Formula	Case	Functional	Remark	Intensity-weighted average harmonic wavenumber [1/cm]
α-cristobalite SiO2(101) with 4.9 single silanols per nm²	band of the Si-O stretch of OH bonded to Si (mixed with the bend of OH bonded to Si; motion of the slab's own bonds; 5 modes per cell) at the reacting site before the step O-H* + BCl3 → O-BCl2* + HCl, 1.6 nm² cell	rev-vdW-DF2	such values missed their lab check in r2SCAN+rVV10	894